At the LAK level, HfZrO (P2/m) shows a N(E) within ~0.4 eV of E_F of 0.246 states/eV per atom. At the TASK level, Ga substituting for Mo (6-fold site) in Mo3B2 (P4/mbm) (1 in 18) shows a N(E) within ~0.4 eV of E_F of 0.445 states/eV per atom. At the MACE-MPA-0 (machine-learned potential) level, Y4In3GaAl8 (#139) shows a formation energy of -0.40 eV atom⁻¹. According to HSE06, the (100) Ru2CuO6 surface (#136) (4.5 Å thick film) has a theoretical band-gap energy of 0.00 eV. At the PET-MAD-S 1.6 (machine-learned potential) level, Cu5AuAg2In6Sn2 (#42) shows a polycrystalline shear wave velocity of 1.443 km/s and a Debye temperature from elastic wave velocities of 181.7 K. According to r2SCAN+SOC, Pt substituting for Si in FeSi2 (P4/mmm) (1 in 16) has a N(E) within ~0.4 eV of E_F of 0.300 states/eV per atom. According to vdW-DF-C09, a substitutional Si impurity at the S site (site 3 of 4) in 6R-TaS2 (1 out of 16) has a N(E) within ~0.4 eV of E_F of 0.554 states/eV per atom. According to MN12-SX, Cd2GeAs4 (Pnma) has a theoretical largest energy gap near the Fermi level of 0.569 eV and a theoretical gap between the highest occupied and lowest unoccupied levels of 0.569 eV. At the PBEsol level, the (10-10) Ti3Ni3GeSi2 surface (#189) (21.0 Å thick film) shows a theoretical band-gap energy of 0.00 eV. According to r2SCAN, a neutral vacant Ni site in NiBi2O6 (#58) (calculated in a cell of 36 atoms) has a mean outward displacement of first-shell atoms from the defect site of 0.208 Å and a maximum atomic displacement in the host lattice of 0.251 Å. According to HSE06, TiNb3C2N2 (#139) (remark: doubtful: it includes the strain energy of another functional's geometry) has a formation energy of -1.04 eV atom⁻¹. According to HSE06, a film with its surfaces parallel to the (110) planes of Ba2MgAu (thickness: approx. 8 Å, indexing: ordered cell, substitution: Cu for outermost Au) has an electron work function of 2.35 eV. At the HSE06 level, the (10-10) Zr3RhCo2Ga3 surface (#189) (18.0 Å thick film) (remark: doubtful: it includes the strain energy of another functional's geometry) shows a surface energy per unit area of 2.26 J/m². As measured, bulk Ca2SnO4 (Pbam) has a band gap of 5.05 eV. At the r2SCAN level, the (100) surface of Ca2SnO4 (Pbam) (14.3 Å film) shows a theoretical band-gap energy of 2.22 eV. At the r2SCAN level, a neutral vacant Sb site (next to 3 Pt and 1 Sb) in IrPt3Sb8 (#148) (calculated in a cell of 24 atoms) shows a mean outward displacement of first-shell atoms from the defect site of 0.077 Å and a maximum atomic displacement in the host lattice of 0.096 Å. According to HSE06, Zr3Ti2NbNi9 (#8) (remark: doubtful: it includes the strain energy of another functional's geometry) has a formation energy of -0.22 eV atom⁻¹.